[r²SCAN molecular dynamics] rearranged form of bare β-Si3N4(0001), one impact of a neutral 5 eV O atom, incident along the normal, on a line that passes 1.78 Å from N 0.8 Å below the top and 0.46 Å from Si 1.9 Å below the top, slab at 0 K, depths below the host's highest atom, negative above it (remark: one trajectory, not a mean): depth of the projectile (at 54.7 fs) = -0.13 Å, depth of the projectile (at 68.2 fs) = -0.42 Å, depth of the projectile (at 82.1 fs) = -0.63 Å, depth of the projectile (at 103.3 fs) = -0.32 Å, depth of the projectile (at 165 fs) = -0.12 Å, depth of the projectile (at 207.1 fs) = -0.24 Å
[r²SCAN molecular dynamics] α-cristobalite SiO2(101) with 2.4 OSiMe3 and 2.4 OH per nm², one impact of a neutral 25 eV Ar atom, incident along the normal, on a line that passes 1.79 Å from H 0.4 Å above the top and 1.19 Å from H 0.1 Å below the top, slab at 0 K, depths below the host's highest atom, negative above it (remark: one trajectory, not a mean): depth of the projectile (at 1.2 fs) = -3.04 Å, depth of the projectile (at 7.1 fs) = -2.39 Å, depth of the projectile (at 13 fs) = -1.74 Å, depth of the projectile (at 19 fs) = -1.11 Å, depth of the projectile (at 25.1 fs) = -0.47 Å, depth of the projectile (at 31.5 fs) = 0.16 Å